Calculations on tetragonal InAg16B15Se32 (I-4) with r2SCAN yield a r2SCAN full-QHA average linear CTE at 300 K of 7.3 10⁻⁶/K and a fraction of the positive contribution to thermal expansion canceled by modes with negative Grüneisen parameters at 300 K (r2SCAN) of 19 %.

Calculations on tetragonal Ir2LaGe2 (113) (P4/nmm) with r2SCAN+rVV10 yield a γ_surf of 1.75 J/m2.

Calculations on monoclinic strontium gallate (P21/c) with r2SCAN (remark: with most of the surface rearranged) yield an equilibrium crystal shape (ECS) elongation of 1.06, a flatness of the equilibrium crystal habit of 1.15, a fractional area of the dominant set of symmetry-equivalent faces on the Wulff polyhedron of 20 %, a weighted surface energy of the Wulff shape of 1.228 J/m2, a formation energy of a 5 nm nanoparticle of -2.321 eV atom⁻¹ and a sphericity of the Wulff shape of 0.95.

With HSE06, we obtain for GeSi53 (F-43m) a volume per atom of 20.2 Å3/atom.

With r2SCAN+rVV10, we obtain for rhombohedral InSi6Te8 (R-3) a barrier height for layer gliding of 7.95 meV/Å^2 and an interlayer slip barrier (harder-to-shear interface if there are two) of 7.95 meV/Å^2.

With r2SCAN, we obtain for a neutral V vacancy in Sr8V6O19 (Pmmm) a net magnetic moment of the vacancy supercell relative to the pristine supercell of -2.53 μB.

Calculations on Co2Ir (Cmcm) with r2SCAN yield a calculated E_gap of 0.00 eV.

Calculations on a neutral N vacancy in monoclinic Zr4ScN (C2/c) (N-rich) with r2SCAN yield a formation energy E_f of 4.03 eV.

With r2SCAN, we obtain for triclinic Ir17RuLa27 (-111) (P1) a γ_surf of 0.78 J/m2.

With HSE06+D3, we obtain for triclinic BiO(CH4N2)(CH4PO3N2)(CH5PO3N2)2(OH)2 (P1) a magnetic moment of 0.00 μB/atom.

Calculations on triclinic ZnZr6O (P-1) with r2SCAN yield a rigidity modulus of 52 GPa and a Young's modulus (Y) of 135 GPa.

With r2SCAN+rVV10, we obtain for orthorhombic W5Ta6Ti (123) (Immm) a γ_surf of 3.23 J/m2.